Crystal & Case & Method & Remark & Vacuum level shift ΔE_vac due to adsorption [eV] \\
\hline
Si2H6 on an a-HfO2 slab with a surface density of 6.7 F per nm² & intact molecule, surface coverage 0.84 nm^-2 & r²SCAN+rVV10 & one small patch, and a learned potential made the glass; the surface is metastable, as it has a lower form & -0.48 \\